| Compound | Case | Theory | Remark | Result |
|---|---|---|---|---|
| a-Si3N4 with 4.3 NH2/nm² and 4.3 NH/nm² | reaction NH2* + tBuCOOH → O2CtBu* + NH3 (tBuCOOH = pivalic acid), simulation cell cross-section 1.16 nm² | rev-vdW-DF2//r²SCAN+rVV10 | not checked against measurements; its edge-sharing tetrahedra may be unusually reactive; one patch of a glass that a learned potential made; the slab has a lower form | ΔE_rxn (separated reactants → adsorbed products) -0.93 eV; energy of the separated products relative to the separated reactants -0.59 eV; energy of the separated products relative to the separated reactants, with surface annealing -0.72 eV; E_des of the gaseous product 0.35 eV |
| glassy HfSiO4 | reaction Hf-O + H2O → Hf-OH + H-O of one molecule with one Hf-O bond, mean from a sample of 3 typical bonds | r²SCAN on r²SCAN+rVV10 geometries | the same calculation in r2SCAN+rVV10 missed its lab check on reaction energies; a learned potential made the glass; the search is unsure in glasses with a metal; many such bonds gave no path; at some sites the attacked bond doesn't fully break | reaction energy relative to the gas-phase molecule and the pristine glass (negative = exothermic) 0.04 eV |
| reaction MoH2Cp2* → MoH2(Cp)* + (Cp)* on Si-terminated tetragonal MoSi2(112) | - | rev-vdW-DF2 | this method puts whole depositions too far uphill; the surface itself rearranges | energy change of the surface reaction, each species adsorbed on its own -1.40 eV |
| glassy Hf2Si2O5N2 | reaction Si-N + H2O → Si-OH + H-N of one molecule with one Si-N bond, mean from a sample of 3 typical bonds | r²SCAN+rVV10 | this method missed its lab check on reaction energies; a learned potential made the glass; the search is unsure in glasses with a metal; many such bonds gave no path; at some sites the attacked bond doesn't fully break | reaction energy relative to the gas-phase molecule and the pristine glass (negative = exothermic) 0.45 eV |
| OH-terminated a-MoO3 (4.1 OH/nm²) as a model for molybdenum native oxide | reaction O-H* + Mo(cht)(CO)3 → O-Mo(CO)3(cht·H)* (Mo(cht)(CO)3 = tricarbonyl(cycloheptatriene)molybdenum), simulation cell cross-section 1.46 nm² | rev-vdW-DF2//r²SCAN+rVV10 | not checked against measurements; one patch of a glass that a learned potential made | reaction energy from the separated reactants to the adsorbed products, with the surface annealed -1.02 eV |
| reaction Ni(EtCp)* + H* → Ni* + EtCpH* on Al/Ni-terminated NiAl(110) | EtCpH: 1-ethylcyclopentadiene | optB88-vdW//rev-vdW-DF2 | this method puts whole depositions too far uphill | energy change of the surface reaction, each species adsorbed on its own 1.60 eV |
| otherwise clean Si(001)-(2×1) with one subsurface C atom directly below the reaction site | reaction SiH2Cl* → SiHCl* + H* (decomposition of an adsorbed fragment; the group's H moves to a surface Si atom that is three or more bonds from its site, and its Si atom bonds to a surface Si atom that is two bonds from its site) at the two atoms of one dimer (Si-SiH2Cl and Si-Cl), periodic surface cell, 2.36 nm² | RPBE//r²SCAN+rVV10 | not checked against measurements; other bonds change too | net energy change on reaction, ΔE -1.09 eV |
| reaction of adsorbed EtCp with adsorbed O to form cyclo[C(CHCH3)CHCHCHCH]* and OH* on the Ru(10-11) surface | - | r²SCAN+rVV10//rev-vdW-DF2 | not checked against measurements | energy change of the surface reaction, each species adsorbed on its own -0.12 eV |
| dissociation of adsorbed CH2CH(C)O into adsorbed CHCH(C)O and H on Rh(211) | - | rev-vdW-DF2 | not checked against measurements | energy change of the surface reaction, each species adsorbed on its own 0.21 eV |
| surface reaction SiICH2CHCH2_ads → CH2CHCH2_ads + SiI_ads at the Ni/Si-terminated (111) surface of NiSi | - | optB88-vdW//rev-vdW-DF2 | not checked against measurements; the surface itself rearranges | energy change of the surface reaction, each species adsorbed on its own -0.68 eV |
| a-SiO2 with an OH site density of 4.1 sites/nm² | reaction C4H7O2* + H* → C3H8 + CO2* at a full inhibitor layer of butanoic acid (bound by nPrCOOH + OH* → C4H7O2* + H2O; 3.4 per nm²), simulation cell cross-section 1.45 nm² | r²SCAN+rVV10 | this method missed its lab check on layers' densities and losses; one patch of a glass that a learned potential made; the gaseous product is hardly bound there; the slab has a lower form | reaction energy before product desorption 2.78 eV |
| bare TiSi2(001) in the C54 phase | reaction Si(nPr)(OMe)3 → C6H15O3Si* + H* (by C-H scission; Si(nPr)(OMe)3 = trimethoxy(propyl)silane), simulation cell cross-section 1.57 nm² | RPBE//r²SCAN+rVV10 | not checked against measurements; the slab has a lower form | ΔE_rxn (separated reactants → adsorbed products) 1.07 eV |
| reaction W(N(CH3)2)* + H* → W* + HN(CH3)2* on W(110) | - | optB88-vdW//rev-vdW-DF2 | this method puts whole depositions too far uphill | energy change of the surface reaction, each species adsorbed on its own 0.58 eV |
| TiN (100), bare | reaction [C6H5N]H* + Hf(NMe2)4 → [C6H5N]Hf(NMe2)3* + HNMe2 (Hf(NMe2)4 = tetrakis(dimethylamido)hafnium) at a full inhibitor layer of aniline (bound by aniline → C6H6N* + ½ H2; 4.5 per nm²), less one molecule per cell,, simulation cell cross-section 1.78 nm² | optB88-vdW//r²SCAN+rVV10 | not checked against measurements | ΔE_rxn (separated reactants → adsorbed products) 0.54 eV; energy of the separated products relative to the separated reactants 1.19 eV |
| amorphous InGaZnO4 surface bearing 6.9 OH groups per nm² | reaction O-H* + Ti(NMe2)4 → O-Ti(NMe2)3* + HNMe2 (first ligand exchange), periodic surface cell, 1.16 nm² | rev-vdW-DF2//r²SCAN+rVV10 | not checked against measurements; one patch of a glass that a learned potential made; other bonds change too | overall reaction energy, from separated reactants to separated products -2.01 eV; product-complex energy relative to the separated reactants (products adsorbed, not yet desorbed) -2.51 eV; desorption energy of the gas-phase product 0.50 eV |
| hydroxylated monoclinic ZrO2(-111) facet bearing 4.5 bridging OH groups per square nanometer | reaction O-H* + HfCl4 → O-HfCl3* + HCl at a full inhibitor layer of butanal (bound by butanal + H* → C4H9O*; 3.0 per nm²), less one molecule per cell,, simulation cell cross-section 1.33 nm² | optB88-vdW//r²SCAN+rVV10 | not checked against measurements | energy of the separated products relative to the separated reactants -1.39 eV |
| H-covered diamond(001)-2×1 | reaction H* + H* → H2(g) (recombinative desorption) at the two atoms of one dimer (C-H and C-H), periodic surface cell, 1.01 nm² | ωB97M-V//r²SCAN+rVV10 with a CCSD(T) cluster correction | not checked against measurements | ΔE_rxn (separated products) 3.75 eV; energy change of reaction up to the adsorbed products 3.68 eV; desorption energy of the gas-phase product 0.07 eV |
| cleavage of chlorine from surface-bound Al(CH3)3Cl, with Al(CH3)3 and Cl both staying adsorbed, on RuAl(100) terminated by aluminum | - | optB88-vdW//rev-vdW-DF2 | this method puts whole depositions too far uphill; an adsorbate has partly split | energy change of the surface reaction, each species adsorbed on its own -0.11 eV |
| the reaction CH2C(O)O* → CH2* + CO2* on Cu(111) | - | r²SCAN+rVV10//rev-vdW-DF2 | not checked against measurements | energy change of the surface reaction, each species adsorbed on its own 0.83 eV |
| the reaction Ir(CO)3* → Ir(CO)2* + CO* on Al/Ir-terminated IrAl(110) | - | optB88-vdW//rev-vdW-DF2 | this method puts whole depositions too far uphill | energy change of the surface reaction, each species adsorbed on its own -0.56 eV |
| Mo(110) bearing 0.9 terrace F per nm² | etch step *MoF3 + *F → MoF4(g) (the Mo is an adatom, and takes F from the terrace), 1.12 nm^2 surface supercell | r²SCAN+rVV10 | not checked against measurements; a structure isn't fully relaxed | reaction energy to the adsorbed product in its most stable configuration found -0.34 eV |
| glassy HfAl2O5 | reaction Hf-O + HF → Hf-F + H-O of one molecule with one Hf-O bond, for one representative 2.12 Å Hf–O bond, attacked Hf coordinated by 8 O, leaving O by 3 Hf, at 90° and 95° to the breaking bond | PBE0-D3(BJ) on r²SCAN+rVV10 geometries | the same calculation in r2SCAN+rVV10 missed its lab check on reaction energies; a learned potential made the glass; other bonds change too; the search is unsure in glasses with a metal; the molecule falls apart with no barrier | reaction energy relative to the gas-phase molecule and the pristine glass (negative = exothermic) -0.32 eV |
| the reaction Ni(NO)* → Ni* + NO* on Ni(111) | - | rev-vdW-DF2 | this method puts whole depositions too far uphill; a ligand is bound by another atom than usual | energy change of the surface reaction, each species adsorbed on its own -0.01 eV |
| the reaction Mo((CH3)3CN)2(N(CH3)2)2(NH3)* → Mo((CH3)3CN)2(N(CH3)2)2* + NH3* on Mo/N-terminated β-Mo2N(001) | - | optB88-vdW//rev-vdW-DF2 | this method puts whole depositions too far uphill; the program warned about an electronic state | energy change of the surface reaction, each species adsorbed on its own -0.92 eV |
| dissociation of adsorbed HCOO into adsorbed HCO and O on Ir(111) | - | r²SCAN+rVV10//rev-vdW-DF2 | not checked against measurements | energy change of the surface reaction, each species adsorbed on its own 0.48 eV |
| fluorinated α-Al2O3(0001), with 15.3 F per nm² | ligand transfer F* + BCl3 → Cl* + BFCl2, which hands Cl to a top Al atom (originally bonded to 3 O and 3 F; already with 2 Cl in place of as many F), 1.37 nm² cell | HSE06-D3(BJ)//r²SCAN+rVV10 | not checked against measurements; a state may be metastable | ΔE (separated reactants → separated products, most stable surface structure found) 0.66 eV |
| the reaction SiHI2* → SiI2* + H* on Si-terminated tetragonal WSi2(112) | - | RPBE//rev-vdW-DF2 | not checked against measurements; a pose with a barely broken bond is lower | energy change of the surface reaction, each species adsorbed on its own -0.28 eV |
| H2O(ads) → OH(ads) + H(ads) on Si-terminated IrSi(011) (axes b < a < c) | - | optB88-vdW//rev-vdW-DF2 | not checked against measurements | energy change of the surface reaction, each species adsorbed on its own -0.91 eV |
| F-terminated Si(100)-(2×1), one F per dimer atom | etch step (*Si)SiF3 + F(g) → *Si• + SiF4(g) (F• breaking the last Si-Si back bond; once the site has reacted with 2 F2), 1.18 nm^2 surface supercell | r²SCAN+rVV10 | not checked against measurements; its electronic state is in doubt | final-state energy before desorption, relative to the separated reactants -4.80 eV; desorption energy of the volatile product 0.48 eV |
| the reaction Ta(NH)Cl3* → TaCl3* + NH* on N-terminated ε-TaN(10-11) | - | optB88-vdW//rev-vdW-DF2 | this method puts whole depositions too far uphill | energy change of the surface reaction, each species adsorbed on its own -0.04 eV |
| F-terminated bixbyite In2O3(111) (3.4 F nm⁻²) | ligand transfer F* + Hhfac → hfac* + HF, which hands hfac to a top In atom (originally bonded to 3 O and 3 F), 1.78 nm^2 surface supercell | RPBE//r²SCAN+rVV10 | not checked against measurements; the ligand ends on another atom | net reaction energy including product desorption, relative to the separated reactants 0.65 eV |
| cleavage of hydrogen from surface-bound CH2CN, with CHCN and H both staying adsorbed, on CoSi2(111) terminated by silicon | - | rev-vdW-DF2 | not checked against measurements | energy change of the surface reaction, each species adsorbed on its own 0.15 eV |